Computed values

## ordered Zn<sub>0.25</sub>Cd<sub>0.75</sub>Te (R3m)
r2SCAN results
cell parameter a: 4.554 Å
c: 44.85 Å
theoretical density: 5.648 g cm⁻³
average nearest-neighbor distance: 2.766 Å

## Rb<sub>2</sub>TlI<sub>3</sub> (Immm), (001)-plane biaxial strain: -1.5%
HSE06 results
cell parameter a: 5.107 Å
unit-cell edge length b: 7.217 Å
c: 15.77 Å
theoretical density: 4.320 g cm⁻³
average nearest-neighbor distance: 3.601 Å
d<sub>min</sub>(Tl–first shell): 3.592 Å